Computed values

formula, symmetry, functional, result
B4 Ca2 Rh5, No. 69, r²SCAN, mean linear expansion coefficient α at 1000 K 9.9 ppm/K; mean linear expansion coefficient α at 1300 K 10.0 ppm/K
W6Co6C, Fd-3m, r²SCAN, mean linear expansion coefficient α at 1000 K 8.0 ppm/K; mean linear expansion coefficient α at 1300 K 8.0 ppm/K
Mn7Pd9, I4/mmm, r²SCAN, mean linear expansion coefficient α at 100 K 8.9 ppm/K; mean linear expansion coefficient α at 200 K 12.0 ppm/K; mean linear expansion coefficient α at room temperature 12.8 ppm/K; mean linear expansion coefficient α at 400 K 13.1 ppm/K; mean linear expansion coefficient α at 500 K 13.2 ppm/K; mean linear expansion coefficient α at 700 K 13.4 ppm/K
hexagonal ZrO, P-62m, r²SCAN, mean linear expansion coefficient α at 1000 K 8.0 ppm/K; mean linear expansion coefficient α at 1300 K 8.1 ppm/K